Computed values

* (111) CdF₂ surface, ligand transfer F* + BCl3 → Cl* + BFCl2, which hands Cl to a top Cd atom (originally bonded to 7 F), 1.50 nm² slab cell: r²SCAN+rVV10 length of the new Cl-Cd bond in the product 2.66 Å